Ta2Ru3Pd3 in Pmmm, #47 by PBEsol → rigidity modulus 142 GPa, Young modulus 363 GPa
Fe2TiO5 in Cmcm by Boltzmann equation in r²SCAN+U (remark: without scattering by spins) → r2SCAN+U Boltzmann-transport phonon thermal conductivity anisotropy factor (highest/lowest direction) at room temperature 1.39, lowest directional κL at room temperature (r2SCAN+U, phonon BTE) 8.13 W/m-K, r2SCAN+U BTE lattice thermal conductivity κ_lat at room temperature, averaged over x, y and z 9.46 W/m-K, average κ_lat (r2SCAN+U, 300 K, grain size 50 nm) 4.6 W/m-K
YGG garnet by HSE06 → calculated direct gap Eg^dir 5.36 eV, volumetric mass density 5.79 g/cm3, formation energy with respect to competing phases -49 meV atom⁻¹ [observed: band gap 6.6 eV (garnet, 298 K), density 5.79 g/cm³ (single crystal)]
YPd3S4 in Pm-3n by r²SCAN, intrinsic part, bands filled at 300 K → collinear spin Hall conductivity from r2SCAN with spins parallel to the spin current 0 ħ/e S/cm, r2SCAN SHC -29 ħ/e S/cm
NdCuOTe in P4/nmm, #129 by r²SCAN+rVV10 → enthalpy of formation -2.0 eV per atom
Sc5SiTe4 in I4/m, #87, (0 0 1) facet by r²SCAN+rVV10 → surface energy per unit area 0.6 J/m²
Ba8Sb10O27 in R-3, #148 by r2SCAN → volume 15 Å3/atom
BaBiO2(NO3) in Cm, #8 by r²SCANh → calculated Eg 3.3 eV
ordered Mg0.5Zn0.5Te in P-4m2, #115 by r2SCAN → BTE-calculated LTC along the a axis at room temperature using r2SCAN 12.52 W/m-K, κph(300 K) parallel to b from the Peierls–Boltzmann equation at the r²SCAN level 12.52 W/m-K, lattice thermal conductivity along the c axis at room temperature (BTE, r2SCAN) 10.63 W/m-K, κ-weighted median phonon MFP (r2SCAN, BTE, 300 K) 198.9 nm, average LTC at room temperature excluding isotope scattering, from r2SCAN Boltzmann transport calculations 12.37 W/m-K, 4ph scattering rate Γ_4ph normalised by the total rate for heat-carrying modes at room temperature (BTE with r2SCAN force constants) 19.0 %
AgIn2AsS2 in I-4m2, #119 by r2SCAN → rigidity modulus 19 GPa, Young modulus 51 GPa
Sr2La2Cr3SbO12 in C2/m, #12 by r2SCAN → volume 12 Å3/atom
TmCoGe2 in Cmcm, #63 by r2SCAN → volume 17 Å3/atom